Computed values

crystal & symmetry & theory & result & measured \\
\hline
Al$_{2}$In$_{2}$La$_{3}$ & C2/m & r²SCAN & unsigned quadrupole coupling constant (QCC) of Al 2.15 MHz; highest zero-field quadrupole resonance frequency of the Al nuclei 0.645 MHz & - \\
PaLi$_{2}$Cs$_{2}$Se$_{4}$ & C2/m & r²SCAN+rVV10 & bulk/shear modulus ratio 1.75; speed of longitudinal sound waves 3.26 km/s; speed of sound (transverse waves) 1.86 km/s; average elastic wave velocity v$_{m}$ 2.06 km/s; T$_{D}$ 199 K; κ$_{L}$,min 0.41 W/m-K & - \\
Ca2YbReO6 & P21/c & r²SCAN & ΔE$_{f}$ -2.8 eV per atom & - \\
Ag4Al5 & C2/m & r²SCAN & unscreened plasma energy of the conduction electrons 6.85 eV; minimum Drude plasma frequency over polarization directions 6.11 eV; lowest plasmon energy ħω_pl 13.05 eV; −ε$_{1}$/ε$_{2}$ at 633 nm 1.4; percentage of solar radiation absorbed by an opaque slab 19 %; light transmittance τ$_{v}$ of a 10 nm layer 22 % & - \\
Ni$_{7}$P$_{6}$O$_{24}$ & P-1 & r²SCAN+U & average Bader volume of Ni 8.8 Å^3; average Bader volume of P 2.8 Å^3; average Bader volume of O 13.1 Å^3 & - \\
NaCl-type CsI & - & r²SCAN+rVV10 & electron effective mass m* 0.36 m₀ & CsI (CsCl type, Pm-3m): electron mass = 0.96 m_e (polaron mass) \\
Au$_{4}$Mg$_{2}$Ca & I4/mmm & r²SCAN & N(E$_{F}$) with SOC 0.25 per eV per atom & - \\
ZnCo$_{3}$Cr$_{2}$ & P4/mmm & r²SCAN & main component V$_{zz}$ of the EFG tensor at Cr 0.48 ×10²¹ V/m²; Cr quadrupolar asymmetry parameter η$_{Q}$ 0.00; unsigned quadrupole coupling constant (QCC) of Cr 1.74 MHz; highest zero-field quadrupole resonance frequency of the Cr nuclei 0.868 MHz; main component V$_{zz}$ of the EFG tensor at Zn -2.44 ×10²¹ V/m²; Zn quadrupolar asymmetry parameter η$_{Q}$ 0.00 & - \\